{"formula": "reaction of the AlN model cluster Al(OH)2(H2O)-NHAl(OH)2(H2O) with HF2⁻ and NH4⁺ in water that breaks the Al–N bond", "case": "3 further explicit waters, etchant at 1 mol/L, its parts already together, a path on which the metal first binds the new group", "xc": "PBE0-D3(BJ)/SMD//B3LYP-D4", "remark": "this method missed its lab check; the metal has fewer neighbors than in many solids, so may react far more easily than its film; the metal may hold too few waters; ωB97M-V's barriers on metals are below measured ones; forms with a further bridge, which can be much lower, were left out", "overall free-energy barrier ΔG‡ (25 °C, largest climb from the reactants or any earlier minimum) [kJ mol⁻¹]": 39.8, "log10 of the Eyring rate constant per bond (s⁻¹) at 25 °C and 1 M preassociated etchant": 5.8}
{"formula": "a-In–Ga–Zn–O with cation ratio In:Ga:Zn = 3:1:1", "case": "In atom (neighbours O at 2.13, 2.14, 2.15, 2.18, 2.31 and 2.31 Å; nearest metal In at 3.19 Å; 4.79 Å from the defect) at an O vacancy (charge +1; the missing O was bonded to 4 In; nearest metals In at 1.9 Å, In at 2.1 Å, In at 2.3 Å, In at 2.8 Å and Zn at 3.8 Å)", "xc": "DFT (r2SCAN)", "remark": "a learned potential made the glass; the structure isn't a minimum in HSE06; this form is never the stable one in HSE06", "s-projected atomic spin population (PAW sphere) [electrons]": 0.002, "atomic p spin population (PAW sphere) [electrons]": 0.001, "atomic d spin population ρ_d within the PAW radius [electrons]": 0.001}
{"formula": "4H-SiC:Al (P63mc, [Al] = 3.0×10²¹ cm⁻³, 6.25% of Si sites)", "case": "periodic array of neutral dopants, site beside 4 C (hexagonal), at the undoped r2SCAN lattice, site symmetry 3m, no spin-orbit coupling", "xc": "HSE06 on r2SCAN geometries", "remark": "not checked against measurements; another form is close in energy, and other methods may prefer it", "doping-induced shift of the lowest level of the split conduction band edge [eV]": 0.086, "unfolding weight of the lowest-energy CBM sublevel [%]": 80, "doping-induced shift of the second-lowest level of the split conduction band edge [eV]": 0.289, "spectral weight of the second-lowest level formed by splitting of the conduction band edge E_c [%]": 14}
{"formula": "ZnTe", "sg": "F-43m", "case": "interstitial H, in the lowest form on its migration path", "xc": "hybrid DFT (HSE06)", "remark": "a rival form or path lies close; not checked against measurements", "charge-state -1 relaxation volume, Fermi level pinned to the valence band edge [Å³]": 4.6, "relaxation volume at charge -1, Fermi level at the bottom of the conduction band [Å³]": -12.9}
{"formula": "α-cristobalite SiO2(101) with 4.9 single silanols per nm²", "case": "etch step (*O)3Si(CF3) + HF(g) → (*O)3SiF + CHF3(g) (HF replacing CF3), 1.63 nm² cell", "xc": "HSE06-D3(BJ)//r2SCAN+rVV10 with a ωB97M-V cluster correction", "remark": "not checked against measurements", "reactant adsorption energy (negative if bound) [eV]": -0.67, "overall reaction energy (isolated reactants to isolated products) [eV]": -1.82, "energy of the adsorbed products relative to the separated reactants [eV]": -2.07, "desorption energy E_des of the volatile product [eV]": 0.25}
{"formula": "bare Pt(111)", "case": "one impact of a neutral 14.3 eV Xe atom, incident at 45° from the normal, on a line that passes 0.89 Å from Pt at the top and 1.11 Å from Pt at the top, slab at 0 K, depths below the host's highest atom, negative above it", "xc": "r2SCAN molecular dynamics", "remark": "one trajectory, not a mean", "distance between the projectile and the closest atom at time 1.3 fs [Å]": 4.42, "distance between the projectile and the closest atom at time 16.5 fs [Å]": 3.92, "distance between the projectile and the closest atom at time 30.6 fs [Å]": 3.51, "distance between the projectile and the closest atom at time 44.8 fs [Å]": 3.18, "distance between the projectile and the closest atom at time 59 fs [Å]": 2.76, "distance between the projectile and the closest atom at time 73.7 fs [Å]": 2.18}
{"formula": "amorphous HfO2 with 6.7 OH per nm²", "case": "reaction O-H* + Hf(NMe2)4 → O-Hf(NMe2)3* + HNMe2 (Hf(NMe2)4 = tetrakis(dimethylamido)hafnium) at a full inhibitor layer of trichloro(propyl)silane (bound by Si(nPr)Cl3 + H* → SiC3H7Cl2* + HCl; 2.5 per nm²), less one molecule per cell,, 1.19 nm² cell, gas at 10 Pa", "xc": "transition-state theory on r2SCAN+rVV10", "remark": "not checked against measurements; a surface atom is drawn up, over an unknown barrier; from a constrained structure, not a true saddle; one patch of a glass that a learned potential made; the top may be a constrained point on the way into the layer; with estimated vibrations", "common logarithm of the net per-site reaction rate in s⁻¹ at 150 °C, competition from other reactions ignored": -8.6, "common logarithm of the net per-site reaction rate in s⁻¹ at 250 °C, competition from other reactions ignored": -8.0, "common logarithm of the net per-site reaction rate in s⁻¹ at 350 °C, competition from other reactions ignored": -7.6}
{"formula": "vacuum-separated ZrO2 (-111) slab containing 6 cation layers and constructed from the monoclinic structure (space group P21/c)", "case": "2×1 cell, bare", "xc": "r2SCAN+rVV10", "remark": "not checked against measurements", "cation interlayer distance d_1,2, counted from the surface and averaged over the two sides of the slab [Å]": 3.175, "cation interlayer distance d_2,3, counted from the surface and averaged over the two sides of the slab [Å]": 3.165, "cation interlayer distance d_3,4, counted from the surface and averaged over the two sides of the slab [Å]": 3.166}
{"formula": "near-interface Si dangling bond backed by three O, SiO2 on Si0.75Ge0.25(110) strained to Si", "case": "4.3 Å into the amorphous SiO2 from interface 2, total charge 0, reaction: Si• + H2O → Si-OH + H", "xc": "hybrid DFT (HSE06)", "remark": "one path at one site in one model; an end point may not be fully relaxed; not checked against measurements", "E_IS relative to neutral DB + H2O(g) [eV]": 0.10, "transition-state energy relative to the isolated neutral dangling bond and gas-phase H2O [eV]": 0.33, "ΔE_FS vs. DB⁰ + H2O(g) [eV]": -0.50}
{"formula": "substitutional nitrogen impurity (N_O) in amorphous In-Ga-Zn-O of composition In:Ga:Zn = 1:2:1", "case": "at an O site originally bonded to Zn at 1.99 Å, In at 2.16 Å, Ga at 2.18 Å, In at 2.23 Å", "xc": "DFT (r2SCAN)", "remark": "a learned potential made the glass; not checked against measurements, and a related check on crystals missed; one site in one model", "(+1/-1) defect level above the top of the valence band [eV]": 0.51}
{"formula": "a-In–Ga–Zn–O with cation ratio In:Ga:Zn = 5:1:3", "case": "O atom (bonded to 3 In; 3.32 Å from the defect) at an O vacancy holding two H (charge 0; as two H on metals; the missing O was bonded to 3 In and 1 Zn; nearest metals In at 2.0 Å, In at 2.5 Å, Zn at 2.5 Å, In at 2.7 Å and In at 2.8 Å)", "xc": "HSE06 on r2SCAN geometries", "remark": "such values missed their lab check; a learned potential made the glass; includes a lasting rearrangement of the glass", "electric quadrupole coupling constant C_Q of the O-17 nucleus [MHz]": 6.33}
{"formula": "H-covered GaN(0001)", "case": "reaction NH3(g) + H* → NH2* + H2(g) (exchange with a surface group; the molecule's H atom bonds to the surface group's H atom, and the rest of the molecule stays on the surface) at a surface Ga atom, H on three top atoms in four, 1.05 nm² cell", "xc": "RPBE//r2SCAN+rVV10", "remark": "not checked against measurements", "surface reaction barrier from the adsorbed reactant, E_act [eV]": 1.53, "E_TS relative to separated reactants [eV]": 0.31, "reverse barrier height with respect to the products in their adsorbed state [eV]": 0.33}
{"formula": "PtAl2 (platinum dialuminide)", "sg": "Fm-3m", "case": "vacant platinum site", "xc": "RPBE + transition-state theory with r2SCAN vibrations", "remark": "the same calculation in r2SCAN missed its lab check on diffusion in compounds; a lower path may exist", "log₁₀ of the defect's own diffusivity (cm²/s, not multiplied by defect concentration) at 300 °C": -24.0}
{"formula": "a-InGaZnO4 obtained at a quenching rate of 270 K ps⁻¹", "case": "O atom (bonded to 2 In and 1 Zn; 3.50 Å from the defect) at an O vacancy (charge +2; the missing O was bonded to 1 In, 2 Ga and 1 Zn; nearest metals Ga at 2.1 Å, In at 2.2 Å, Ga at 2.3 Å, Zn at 2.4 Å and Ga at 3.6 Å)", "xc": "DFT (r2SCAN)", "remark": "such values missed their lab check; a learned potential made the glass", "electric quadrupole coupling constant C_Q of the O-17 nucleus [MHz]": 5.45, "asymmetry parameter of the nuclear quadrupole interaction": 0.57}
{"formula": "zirconium-substituted tetragonal HfO2 (P42/nmc) with a cation doping level of 25% and sequential dopant filling of adjacent cation layers parallel to (100) of the ferroelectric phase", "case": "stress-free, Hf24Zr8O64 cell", "xc": "DFT-PBEsol", "remark": "not checked against measurements", "direction-averaged optical permittivity": 5.28}
{"formula": "alpha-Ga2O3", "sg": "R-3c", "case": "P on Ga's site, charge +2", "xc": "DFT-PBEsol", "minimum principal value of the onsite force-constant tensor Φ_ii of the phosphorus atom [eV/Å²]": 27.6, "intermediate principal on-site spring constant k_mid of phosphorus [eV/Å²]": 31.4, "largest eigenvalue of the on-site force-constant matrix of P [eV/Å²]": 31.4}
{"formula": "Ge", "sg": "Fd-3m", "case": "interstitial H at the extrinsic stacking fault on (111), charge +1, relative to its lowest site in the bulk", "xc": "r2SCAN (VASP)", "remark": "not checked against measurements", "E_seg (0.0 Å from the fault midplane, coordinated by 2 Ge) [eV]": 0.031, "E_seg (0.5 Å from the fault midplane, coordinated by 1 Ge) [eV]": 0.834, "E_seg (1.7 Å from the fault midplane, coordinated by 2 Ge) [eV]": -0.029, "E_seg (3.3 Å from the fault midplane, coordinated by 2 Ge) [eV]": -0.095, "E_seg (5.0 Å from the fault midplane, coordinated by 2 Ge) [eV]": -0.023, "E_seg (9.4 Å from the fault midplane, coordinated by 1 Ge) [eV]": 0.833}
{"formula": "Si(100)-(2×1), with one NH2 and one H on each dimer, and every NH2 on the same side of the row", "case": "band of the Si-H stretch of SiH bonded to three Si (one mode per cell) at the reacting site before the step N-H* + SiMe3(NMe2) → N-SiMe3* + HNMe2, 1.2 nm² cell", "xc": "r2SCAN+rVV10", "average length of the bonds undergoing the stretching vibration [Å]": 1.498, "Cartesian force constant of the bonded pair projected onto the bond axis [eV/Å²]": 15.5}
{"formula": "RuO(CH2CHCHCH2)* dissociation to Ru(CH2CHCHCH2)* + O* at the (0001) surface of ruthenium", "xc": "optB88-vdW//rev-vdW-DF2", "remark": "the same calculation in rev-vdW-DF2 missed its lab check", "E_a from the adsorbed reactant [eV]": 0.30}
{"formula": "transformation of Si(NH2)2(NHSiH3)2 plus H2O into NH3 plus Si(OH)(NH2)(NHSiH3)2 under aqueous conditions", "case": "undissociated molecules at 1 mol/L in pure water, no explicit solvent", "xc": "DLPNO-CCSD(T)/CBS//B3LYP-D4 plus ωB97M-V/SMD solvation", "remark": "checked against only a few measurements", "change in Gibbs energy on reaction at 25 °C [kJ mol⁻¹]": -48.9}
{"formula": "Ni(CH3C(O)CHC(CH2)O)(acac) adsorbed on Si-terminated NiSi2(111)", "case": "acac: acetylacetonate", "xc": "RPBE//rev-vdW-DF2", "remark": "the same calculation in rev-vdW-DF2 missed its lab check; some starts fell apart, so it may be short-lived", "formation energy taking Ni(s), CH4(g), H2O(g) and H2(g) as the reference states [eV]": 12.59}
{"formula": "Au4Al", "sg": "P213", "case": "r2SCAN structure", "xc": "LAK + Boltzmann transport with a constant mean free path", "remark": "the same calculation in r2SCAN missed its lab check; the mean Hall coefficient's sign depends on the scattering that is assumed", "apparent carrier concentration from the magnitude of the mean Hall coefficient at 295 K [×10²² cm⁻³]": 15.7, "Hall mobility at 295 K divided by the mean free path in nm [cm²/Vs]": 0.177}
{"formula": "rhombohedral Sb2Te3", "sg": "R-3m", "case": "interstitial H", "xc": "r2SCAN+rVV10 with HSE06 band edges", "remark": "an unsure finite-size correction; a lower state may be missing; spin-orbit coupling matters here, and is left out; this method missed its lab check", "(+1/-1) defect level above the top of the valence band [eV]": 0.14, "(+1/-1) defect level below the bottom of the conduction band [eV]": 0.30}
{"formula": "perovskite-type BaTiO3 in which zirconium replaces 5 of the titanium atoms in 8 formula units", "case": "one quasi-random cell, stress-free, space group Amm2, pseudocubic axes a ≤ b ≤ c", "xc": "r2SCAN+rVV10", "remark": "not checked against measurements; functionals give different space groups; includes local shifts around the defects", "mean polar displacement Δ_Ti along a [Å]": 0.000, "polar displacement parallel to b averaged over titanium sites [Å]": 0.118, "average Ti polar off-centering along c [Å]": 0.118}